[r²SCAN] YSc5C2 (C2/m): theoretical energy gap = 0.0 eV
[LDA] Al4CN2O (I-42m, #121), C_N (q = 0) defect, 40-atom supercell: net μ_spin per cell = 1 μB, maximum site-projected spin moment = 0.382 μB